Computed values

formula; symmetry; system; functional; remark; result
tetragonal W₂N; I4₁/amd, #141; O randomly substituted for N, N-site fraction 36%, overall site fraction 12.0/100; DFT (PBEsol); -; "shortest O–O distance 2.38 angstrom; shortest O–N distance 2.52 angstrom; shortest O–W distance 2.00 angstrom; shortest N–N distance 2.72 angstrom; shortest N–W distance 2.02 angstrom; shortest W–W distance 2.60 angstrom"
PtSi; Pnma; randomly placed interstitial O atoms, 12.0 per 100 lattice sites; DFT (PBEsol); "the perfect host distorts too; the lattice partly rebuilt itself on relaxing; a cell changed shape, which a film might not allow; not fully relaxed"; "shortest O–O distance 2.49 angstrom; shortest O–Pt distance 2.04 angstrom; shortest O–Si distance 1.63 angstrom; shortest Pt–Pt distance 2.54 angstrom; shortest Pt–Si distance 2.24 angstrom; shortest Si–Si distance 2.43 angstrom"
Al3Nb; I4/mmm; randomly placed interstitial O atoms, D022 structure, 6.2 per 100 lattice sites; DFT (PBEsol); -; "shortest O–O distance 2.47 angstrom; shortest O–Nb distance 2.13 angstrom; shortest O–Al distance 1.79 angstrom; shortest Nb–Nb distance 3.77 angstrom; shortest Nb–Al distance 2.62 angstrom; shortest Al–Al distance 2.57 angstrom"
tetragonal WSi₂; I4/mmm, #139; randomly located oxygen interstitial defects (O_i), 3.2 defects per 100 lattice sites; DFT (PBEsol); -; "shortest O–O distance 2.27 angstrom; shortest O–W distance 2.04 angstrom; shortest O–Si distance 1.68 angstrom; shortest W–W distance 2.89 angstrom; shortest W–Si distance 2.44 angstrom; shortest Si–Si distance 2.41 angstrom"